At the r2SCAN+rVV10 with HSE06 band edges level, the WS2(0001)/SnO2(100) heterointerface, coincidence cell 2 shows a valence band offset (WS2 relative to SnO2) of 3.09 eV and a conduction band offset (WS2 relative to SnO2) of 1.74 eV.